DFT results

- lithium nickel bromide Li2NiBr4 (space group Cmmm): r²SCAN+U volume 22.6 Å³/atom
- CaCuScS3 (space group Pnma): r²SCAN volume 19.2 Å³/atom
- rubidium lead chromium chloride RbPbCrCl6 (space group P312): r²SCAN+U+rVV10 volume 31.1 Å³/atom
- YCuZn4 intermetallic (space group Pmma): r²SCAN volume 16.4 Å³/atom